Computed values

[PBEsol with a finer k-mesh on r2SCAN+rVV10 geometries] capacitor stack at 0 V (film: wurtzite ZnO (0001), both electrodes: N-terminated MoN (0001)), 8-cation-layer film, MoN electrodes (NiAs structure) strained to the film's lattice, monodomain, sharp interfaces (remark: the same calculation in r2SCAN+rVV10 missed its lab check; an electrode reconstructed; carriers spilled into the film in r2SCAN+rVV10, so barriers and fields reflect a pinned band edge, not the interface; includes any change in the interface's bonding): change in the electron barrier on polarization switching (pointing away from the electrode minus toward it) = 0.53 eV
[TASK on r2SCAN+rVV10 geometries] a shorted capacitor of wurtzite AlN (0001) between Pt(111) electrodes, 8 cation planes thick, fcc Pt strained to fit the film, abrupt single-domain model, with 1/3 N removed for each outermost cation at its top interface, at the top electrode (remark: the same calculation in r2SCAN+rVV10 missed its lab check; an electrode reconstructed; includes any change in the interface's bonding): change in the electron barrier on polarization switching (pointing away from the electrode minus toward it) = 1.76 eV
[LDA on r2SCAN+rVV10 geometries] shorted capacitor of wurtzite Al0.67Sc0.33N (0001) on Mo(110) and under Ti-ended TiN(111), 8 cation planes thick, ordered alloy with zigzag chains of the rarer cation, bcc Mo and rock-salt TiN strained to fit the film, abrupt single-domain model, at the bottom electrode (remark: the same calculation in r2SCAN+rVV10 missed its lab check; the top electrode is strained by up to 5.6%; includes any change in the interface's bonding): change in the electron barrier on polarization switching (pointing away from the electrode minus toward it) = -0.29 eV
[PBEsol on r2SCAN+rVV10 geometries] Pca2_1 Hf0.5Zr0.5O2(001) ferroelectric capacitor with Si-terminated CoSi2(001) electrodes under short-circuit boundary conditions, 8 cation planes thick, ordered alloy, fluorite-type CoSi2 strained to fit the film, abrupt single-domain model, polarization counted from cubic fluorite, with 1/2 O added and 1/2 H added for each outermost cation at its top interface, at the top electrode (remark: the same calculation in r2SCAN+rVV10 missed its lab check; the electrode is strained by up to 5.1%; an electrode reconstructed; electrons in the film probably pin an interface's barrier; includes any change in the interface's bonding): change in the electron barrier on polarization switching (pointing away from the electrode minus toward it) = 1.69 eV
[PBEsol with a finer k-mesh on r2SCAN+rVV10 geometries] a shorted capacitor of polar (Pca21) Hf0.5Zr0.5O2 (001) between Ti-ended TiN(111) electrodes, 8 cation planes thick, ordered alloy, rock-salt TiN strained to fit the film, abrupt single-domain model, polarization counted from cubic fluorite, with Al in place of the metal of the electrode's first plane at its top interface, at the bottom electrode (remark: the same calculation in r2SCAN+rVV10 missed its lab check; electrons in the film probably pin an interface's barrier; includes any change in the interface's bonding): change in the electron barrier on polarization switching (pointing away from the electrode minus toward it) = 0.49 eV
[RPBE on r2SCAN+rVV10 geometries] short-circuited TiN(111)/Pca2_1-ZrO2(001)/TiN(111) heterostructure with each electrode terminated by its Ti plane, 8 cation planes thick, rock-salt TiN strained to fit the film, abrupt single-domain model, polarization counted from cubic fluorite, with 1/2 O removed and 1/2 F added for each outermost cation at its top interface, at the top electrode (remark: the same calculation in r2SCAN+rVV10 missed its lab check; a band edge is near the Fermi level in r2SCAN+rVV10, so carriers may spill into the film; electrons in the film probably pin an interface's barrier; includes any change in the interface's bonding): change in the electron barrier on polarization switching (pointing away from the electrode minus toward it) = 0.05 eV
[RPBE on r2SCAN+rVV10 geometries] Mo/o-Hf0.5Zr0.5O2/Mo stack in short circuit ((001)-oriented Pca2_1 film, (110)-oriented metal), 8-cation-plane ordered alloy film, ε_biaxial = -2%, Mo (bcc) strained to match, abrupt contacts, single-domain state, P vs. cubic fluorite (remark: the same calculation in r2SCAN+rVV10 missed its lab check; includes any change in the interface's bonding): change in the electron barrier on polarization switching (pointing away from the electrode minus toward it) = -0.24 eV
[TASK on r2SCAN+rVV10 geometries] tetragonal P4mm PbZr0.5Ti0.5O3(001) ferroelectric capacitor with Au(001) electrodes under short-circuit boundary conditions, 16 cation planes thick, ending in (Zr,Ti)O2 below and PbO above, ordered alloy, fcc Au strained to fit the film, abrupt single-domain model, at the bottom electrode (remark: the same calculation in r2SCAN+rVV10 missed its lab check; sensitive to the k-mesh; includes any change in the interface's bonding): change in the electron barrier on polarization switching (pointing away from the electrode minus toward it) = 1.45 eV
[r2SCAN+rVV10] W/o-Hf0.5Zr0.5O2/W stack in short circuit ((001)-oriented Pca2_1 film, (110)-oriented metal), 8 cation planes thick, ordered alloy, bcc W strained to fit the film, abrupt single-domain model, polarization counted from cubic fluorite, with 1/6 O removed for each outermost cation at its top interface, at the top electrode (remark: this method missed its lab check; includes any change in the interface's bonding): change in the electron barrier on polarization switching (pointing away from the electrode minus toward it) = -0.38 eV, effective screening length = -0.028 Å
[r2SCAN+rVV10] W/o-ZrO2/W stack in short circuit ((001)-oriented Pca2_1 film, (110)-oriented metal), 8 cation planes thick, bcc W strained to fit the film, abrupt single-domain model, polarization counted from cubic fluorite, with 1 O added for each outermost cation at its top interface, at the top electrode (remark: this method missed its lab check; includes any change in the interface's bonding): change in the electron barrier on polarization switching (pointing away from the electrode minus toward it) = 0.64 eV, effective screening length = 0.054 Å
[RPBE on r2SCAN+rVV10 geometries] Mo(110)/w-Al0.67Sc0.33N(0001)/Mo(110) capacitor in short circuit, 8 cation planes thick, ordered alloy with zigzag chains of the rarer cation, bcc Mo strained to fit the film, abrupt single-domain model, with 1/3 N removed for each outermost cation at its top interface, at the top electrode (remark: the same calculation in r2SCAN+rVV10 missed its lab check; includes any change in the interface's bonding): change in the electron barrier on polarization switching (pointing away from the electrode minus toward it) = -0.18 eV
[PBEsol on r2SCAN+rVV10 geometries] Mo/o-ZrO2/Mo stack in short circuit ((001)-oriented Pca2_1 film, (110)-oriented metal), 8 cation planes thick, bcc Mo strained to fit the film, abrupt single-domain model, polarization counted from cubic fluorite, with 1 O removed for each outermost cation at its top interface, at the top electrode (remark: the same calculation in r2SCAN+rVV10 missed its lab check; includes any change in the interface's bonding): change in the electron barrier on polarization switching (pointing away from the electrode minus toward it) = 0.64 eV
[r2SCAN+rVV10] ferroelectric orthorhombic (Pca2_1) HfO2(001) sandwiched between CoAl(110) electrodes under short-circuit conditions, 8 cation monolayers, single-domain state, abrupt contacts to CsCl-type CoAl strained onto the film, P defined relative to centrosymmetric cubic fluorite (remark: this method missed its lab check; the electrode is strained by up to 7.3%; includes any change in the interface's bonding): change in the electron barrier on polarization switching (pointing away from the electrode minus toward it) = -1.28 eV, effective screening length = -0.083 Å
[PBEsol with a finer k-mesh on r2SCAN+rVV10 geometries] a shorted capacitor of polar (Pca21) Hf0.5Zr0.5O2 (001) between RuAl(110) electrodes, 8 cation planes thick, ordered alloy, CsCl-type RuAl strained to fit the film, abrupt single-domain model, polarization counted from cubic fluorite, with 1/2 H added for each outermost cation at its top interface, at the bottom electrode (remark: the same calculation in r2SCAN+rVV10 missed its lab check; includes any change in the interface's bonding): change in the electron barrier on polarization switching (pointing away from the electrode minus toward it) = -0.05 eV
[PBEsol with a finer k-mesh on r2SCAN+rVV10 geometries] Nb(111)/w-Al0.67Sc0.33N(0001)/Nb(111) capacitor in short circuit, single-domain ordered alloy film of 8 cation planes, less abundant cation in zigzag chains, atomically sharp contacts to bcc niobium strained to the film (remark: the same calculation in r2SCAN+rVV10 missed its lab check; the electrode is strained by up to 5.3%; includes any change in the interface's bonding): change in the electron barrier on polarization switching (pointing away from the electrode minus toward it) = 0.21 eV
[RPBE on r2SCAN+rVV10 geometries] shorted capacitor of wurtzite Al0.67Sc0.33N (0001) on Pt(111) and under Hf-ended HfN(111), 8 cation planes thick, ordered alloy with zigzag chains of the rarer cation, fcc Pt and rock-salt HfN strained to fit the film, abrupt single-domain model, at the bottom electrode (remark: the same calculation in r2SCAN+rVV10 missed its lab check; a band edge may be pinned at the Fermi level; includes any change in the interface's bonding): change in the electron barrier on polarization switching (pointing away from the electrode minus toward it) = -0.58 eV
[TASK on r2SCAN+rVV10 geometries] zero-bias junction of w-AlN(0001) with Ti-terminated TiN(111) on both sides, 8 cation planes thick, rock-salt TiN strained to fit the film, abrupt single-domain model, with 2/3 N added for each outermost cation at its top interface, at the bottom electrode (remark: the same calculation in r2SCAN+rVV10 missed its lab check; an electrode reconstructed; includes any change in the interface's bonding): change in the electron barrier on polarization switching (pointing away from the electrode minus toward it) = -0.60 eV
[PBEsol with a finer k-mesh on r2SCAN+rVV10 geometries] short-circuited IrAl/PbZr0.5Ti0.5O3/IrAl (001) heterostructure with Ir-terminated IrAl and with PbZr0.5Ti0.5O3 in the tetragonal P4mm phase, 16 cation planes thick, ending in (Zr,Ti)O2 below and PbO above, ordered alloy, CsCl-type IrAl strained to fit the film, abrupt single-domain model, at the top electrode (remark: the same calculation in r2SCAN+rVV10 missed its lab check; the electrode is strained by up to 5.7%; sensitive to the k-mesh; carriers spilled into the film in r2SCAN+rVV10, so barriers and fields reflect a pinned band edge, not the interface; includes any change in the interface's bonding): change in the electron barrier on polarization switching (pointing away from the electrode minus toward it) = 0.15 eV
[PBEsol on r2SCAN+rVV10 geometries] Pt(111)/w-Al0.67Sc0.33N(0001)/Pt(111) capacitor in short circuit, 8 cation planes thick, ordered alloy with zigzag chains of the rarer cation, fcc Pt strained to fit the film, abrupt single-domain model, with Ti in place of the metal of the electrode's first plane at its top interface, at the top electrode (remark: the same calculation in r2SCAN+rVV10 missed its lab check; an electrode reconstructed; includes any change in the interface's bonding): change in the electron barrier on polarization switching (pointing away from the electrode minus toward it) = -0.19 eV
[LDA on r2SCAN+rVV10 geometries] W/o-HfO2/W stack in short circuit ((001)-oriented Pca2_1 film, (110)-oriented metal), 8 cation planes thick, bcc W strained to fit the film, abrupt single-domain model, polarization counted from cubic fluorite, with 1/2 O removed and 1/2 N added for each outermost cation at its top interface, at the bottom electrode (remark: the same calculation in r2SCAN+rVV10 missed its lab check; includes any change in the interface's bonding): change in the electron barrier on polarization switching (pointing away from the electrode minus toward it) = -0.58 eV
[PBEsol on r2SCAN+rVV10 geometries] W(110)/w-Al0.67Sc0.33N(0001)/W(110) capacitor in short circuit, 8 cation planes thick, ordered alloy with zigzag chains of the rarer cation, bcc W strained to fit the film, abrupt single-domain model, with 1/3 N added for each outermost cation at its top interface, at the bottom electrode (remark: the same calculation in r2SCAN+rVV10 missed its lab check; includes any change in the interface's bonding): change in the electron barrier on polarization switching (pointing away from the electrode minus toward it) = -0.48 eV
[spin-polarized r2SCAN+rVV10 on geometries relaxed without spin] zero-bias junction of w-Al0.67Sc0.33N(0001) with Ti-terminated TiN(111) on both sides, 8 cation planes thick, ordered alloy with zigzag chains of the rarer cation, rock-salt TiN strained to fit the film, single domain, with 1/3 O added for each outermost cation at its top interface, at the top electrode (remark: the same calculation in r2SCAN+rVV10 missed its lab check; the electrode is strained by up to 5.6%; an interface reacted; sensitive to spin; carriers spilled into the film in r2SCAN+rVV10, so barriers and fields reflect a pinned band edge, not the interface; includes any change in the interface's bonding): change in the electron barrier on polarization switching (pointing away from the electrode minus toward it) = -1.69 eV
[LDA on r2SCAN+rVV10 geometries] tetragonal P4mm PbZr0.5Ti0.5O3(001) ferroelectric capacitor with Ni(001) electrodes under short-circuit boundary conditions, film 17 cation planes thick, (Zr,Ti)O2 termination, ordered-alloy model, Ni (fcc) strained to fit the film, abrupt monodomain interfaces (remark: the same calculation in r2SCAN+rVV10 missed its lab check; carriers spilled into the film in r2SCAN+rVV10, so barriers and fields reflect a pinned band edge, not the interface; includes any change in the interface's bonding): change in the electron barrier on polarization switching (pointing away from the electrode minus toward it) = 1.41 eV
[RPBE on r2SCAN+rVV10 geometries] short-circuited TaN(111)/Pca2_1-Hf0.5Zr0.5O2(001)/TaN(111) heterostructure with each electrode terminated by its Ta plane, thickness: 8 cation planes, alloy: ordered, electrodes: TaN (B1) strained to the film, model: abrupt single-domain, P reference: cubic fluorite (remark: the same calculation in r2SCAN+rVV10 missed its lab check; an electrode reconstructed; includes any change in the interface's bonding): change in the electron barrier on polarization switching (pointing away from the electrode minus toward it) = -0.79 eV